DFT results

Within r²SCAN, In7Cr9S24 in Cm is found to have an effective mass of electrons of 0.69 m₀. Br₆OsRb in R-3m was studied in r2SCAN+rVV10, where its effective mass of electrons equals 6.00 m₀. Within r2SCAN+rVV10, MgNa₂PuTe₄ in P2/m is found to have an effective mass of electrons of 5.90 m₀. Ge₂Na₃PaTe₆ in C2/m was studied in r2SCAN+rVV10, where its effective mass of electrons equals 44.00 m₀. Within r²SCAN, DyCu3S3 in R-3 is found to have an effective mass of electrons of 0.79 m₀. Within r²SCAN, BaO₆Sr₅ in C2/m is found to have an effective mass of electrons of 0.53 m₀. Within r2SCAN+rVV10, CsFHfSe₂ in P2₁/m is found to have an effective mass of electrons of 0.73 m₀. Na₂O₇Pd₃ in P-1 was studied in r²SCAN, where its effective mass of electrons equals 2.80 m₀. Ra2FePuO6 in Fm-3m was studied in r2SCAN+U, where its effective mass of electrons equals 34.00 m₀. DyLiRhSb in F-43m was studied in r²SCAN, where its effective mass of electrons equals 0.38 m₀. Within r2SCAN+rVV10, AuCsCu₂S₂ in C2/m is found to have an effective mass of electrons of 0.41 m₀. C₁₅H₂₆Br₂N₂Zn in P1 was studied in r2SCAN+rVV10, where its effective mass of electrons equals 1.40 m₀. RbCmSe₂ in R-3m was studied in r2SCAN+rVV10, where its effective mass of electrons equals 0.66 m₀. Cs2KTbCl6 in Fm-3m was studied in r2SCAN+rVV10, where its effective mass of electrons equals 1.40 m₀. C12H14N2O4Zn in P-1 was studied in r2SCAN+rVV10, where its effective mass of electrons equals 6.00 m₀. Cs₃N₃Tc in C2/m was studied in r2SCAN+rVV10, where its effective mass of electrons equals 0.84 m₀.